Computed values

A two-dimensional crystal of BiSb₃Se₂Te₄ [Cm] (number of layers: 1) was studied in GLLB-SC, where its calculated energy gap equals 1.28 eV.